We ran transition-state theory on HSE06-D3(BJ)//r2SCAN+rVV10 on the reaction C2F3O2* + H2 → CF3COOH + H* at a full inhibitor layer of CF3COOH (bound by CF3COOH + OH* → C2O2F3* + H2O; 3.4 per nm²) on amorphous SiO2 with 4.1 OH per nm² (1.45 nm² cell, gas at 10 Pa) (remark: r2SCAN+rVV10 missed its lab check on layers' densities and losses; one patch of a glass that a learned potential made; the loss may only thin the layer; the slab has a lower form) and found that its log10 of the net rate per site in s⁻¹, ignoring competing reactions (150 °C) is -19.9, its log10 of the net rate per site in s⁻¹, ignoring competing reactions (250 °C) is -15.7, its log10 of the net rate per site in s⁻¹, ignoring competing reactions (350 °C) is -12.9 and its log10 of the net rate per site in s⁻¹, ignoring competing reactions (450 °C) is -10.9.
We ran rev-vdW-DF2//r2SCAN+rVV10 on the reaction [C6H6N]* + GaMe3 → Me* + [C6H6N]GaMe2 (GaMe3 = trimethylgallium) at a full inhibitor layer of aniline (bound by aniline → C6H6N* + ½ H2; 4.5 per nm²) on clean TiN(100) (A = 1.78 nm² per cell) (remark: not checked against measurements) and found that its reaction energy (from the separated reactants to the adsorbed products) is 1.66 eV and its reaction energy (from the separated reactants to the separated products) is 1.36 eV.
When methoxo(methyl)bis(methylcyclopentadienyl)hafnium adsorbed on chlorinated m-HfO₂(-111) (2.3 terminal Cl/nm², 6.9 bridging Cl/nm²) (A = 1.31 nm² per cell) is calculated with r2SCAN+rVV10 (remark: includes the strain of a crowded layer), the shortest distance from the molecule's H to the surface's Cl is 2.79 Å and the net Bader charge of the adsorbed molecule is 0.01 e.
We ran transition-state theory on optB88-vdW//r2SCAN+rVV10 on the reaction Hf(NMe2)4 → Hf(NMe2)3* + NMe2* (Hf(NMe2)4 = tetrakis(dimethylamido)hafnium) at a full inhibitor layer of 1-octanethiol (bound by OctSH → C8H17S* + ½ H2; 5.7 per nm²), less one molecule per cell, on clean (0001) surface of ruthenium (at a gas pressure of 10 Pa, in a 1.57 nm² simulation cell) (remark: not checked against measurements; from a constrained structure, not a true saddle; the inhibitors move aside, over an unknown barrier; the reference layer relaxed to a lower form; with estimated vibrations) and found that its log10 of the rate constant of the reaction from the adsorbed state in s⁻¹ (250 °C) is -45.0.
We ran r2SCAN+rVV10 on MoOF4 adsorbed on a full inhibitor layer of butanethiol (bound by BuSH → C4H9S* + ½ H2; 6.1 per nm²) on clean (110) surface of tungsten (A = 1.48 nm² per cell) (remark: the adsorbed precursor is ionized, so this holds only at about one per cell) and found that its shortest distance from the molecule's Mo to an inhibitor's H is 2.79 Å, its height of the precursor's Mo above the undisturbed layer's top heavy atom is 2.6 Å and its net Bader charge of the adsorbed molecule is -0.61 e.
When (1-ethyl-1,4-cyclohexadiene)(ethylbenzene)ruthenium adsorbed on a full inhibitor layer of acetic acid (bound by AcOH → C2H3O2* + ½ H2; 6.7 per nm²), less one molecule per cell, on bare Cu(111) (1.48 nm² cell, gas at 10 Pa) is calculated with transition-state theory on optB88-vdW//r2SCAN+rVV10 (remark: not checked against measurements; with estimated vibrations), the log10 of the equilibrium fractional coverage by the intact molecule, ignoring reactions (250 °C) is -7.7.